Calculated properties

PBE run on CdGa2 (P-3m1), zinc dopant on a gallium site (ZnGa), 1 in 18 (remark: doubtful) finished: DOS within ~0.4 eV of EF = 0.343 states/eV per atom